DFT results

reaction Ru(C2H5)Cp(CO)2* → RuCp(CO)2* + C2H5* on Ru(10-15) precovered with 11.8 H per nm², 1.69 nm² cell by rev-vdW-DF2 (remark: this method missed its lab check on clean surfaces' barriers; it binds differently on the clean surface) => energy of the transition state less that on the clean surface, both relative to the gas 0.83 eV
the reaction Ni(EtCp)2* → Ni(EtCp)* + (EtCp)* on Ni/Si-terminated NiSi(111) precovered with 1.3 (EtCp) per nm², 1.54 nm² cell by r²SCAN+rVV10//rev-vdW-DF2 (remark: the same calculation in rev-vdW-DF2 missed its lab check on clean surfaces' barriers; DFT didn't follow the whole path; the clean surface's cell may differ in width; the clean surface's value is doubtful) => energy of the transition state less that on the clean surface, both relative to the gas 0.78 eV
H elimination from adsorbed Ir(hfac)(CO)2, Ir(hfac)(CO)2* → Ir(CF3C(O)CC(CF3)O)(CO)2* + H*, on Ir(211) at a NH precoverage of 7.7 nm⁻², 1.82 nm² cell, hfac: hexafluoroacetylacetonate by r²SCAN+rVV10//rev-vdW-DF2 (remark: the same calculation in rev-vdW-DF2 missed its lab check on clean surfaces' barriers; the barrier may be far too high, as the path may not begin at the reactant's lowest pose; it binds differently on the clean surface) => energy of the transition state less that on the clean surface, both relative to the gas 2.62 eV
Langmuir–Hinshelwood step MoOCl3* + B* → MoOCl2* + BCl* on the (110) surface of Mo precovered with 23.2 B per nm², 1.12 nm² cell by optB88-vdW//rev-vdW-DF2 (remark: the same calculation in rev-vdW-DF2 missed its lab check on clean surfaces' barriers; the clean surface's value is doubtful) => energy of the transition state less that on the clean surface, both relative to the gas 0.99 eV
reaction Rh(acac)(cod)* → Rh(cod)* + acac* on Rh(211) precovered with 1.1 acac per nm², 1.78 nm² cell, acac: acetylacetonate, cod: 1,5-cyclooctadiene by rev-vdW-DF2 (remark: this method missed its lab check on clean surfaces' barriers; the barrier may be far too high, as the path may not begin at the reactant's lowest pose; the clean surface was searched harder than the layer) => energy of the transition state less that on the clean surface, both relative to the gas 1.38 eV
Si3H8* dissociation to SiH3SiHSiH3* and H* on CH3CH(CH3)O-precovered (4.4 nm⁻²), Si-terminated C54-TiSi2(111), 1.36 nm² cell by optB88-vdW//rev-vdW-DF2 (remark: the same calculation in rev-vdW-DF2 missed its lab check on clean surfaces' barriers; the layer has a lower arrangement that the search missed; the surface itself rearranges; counts from the reactant's rearranged layer; the top may be too high, as its layer is in a higher form than the reactant's; the search may have missed a lower arrangement of the layer; it binds differently on the clean surface; the clean surface's value is doubtful) => energy of the transition state less that on the clean surface, both relative to the gas 2.43 eV
the reaction WOF4* → WOF3* + F* on Si-terminated tetragonal WSi2(112) precovered with 3.2 N(CH3)2 per nm², 1.24 nm² cell by RPBE//rev-vdW-DF2 (remark: DFT didn't follow the whole path; the clean surface's value is doubtful) => energy of the transition state less that on the clean surface, both relative to the gas 0.59 eV
the reaction Sc(acac)3* → Sc(CH3C(O)CHC(CH2)O)(acac)2* + H* on Al/Sc-terminated Al3Sc(111) precovered with 3.4 C2H5 per nm², 2.03 nm² cell, acac: acetylacetonate by r²SCAN+rVV10//rev-vdW-DF2 (remark: the same calculation in rev-vdW-DF2 missed its lab check on clean surfaces' barriers) => energy of the transition state less that on the clean surface, both relative to the gas 2.06 eV
F transfer to the surface (AlF3* → AlF2* + F*) on the Al-terminated Al3Ta(110) slab with a preadsorbed C layer of 8.6 atoms nm⁻², 1.4 nm² cell by RPBE//rev-vdW-DF2 (remark: the layer has a lower arrangement that the search missed; the surface itself rearranges; counts from the reactant's rearranged layer; the top may be too high, as its layer is in a higher form than the reactant's; may include a further rebuilding of the surface; it binds differently on the clean surface) => energy of the transition state less that on the clean surface, both relative to the gas -0.57 eV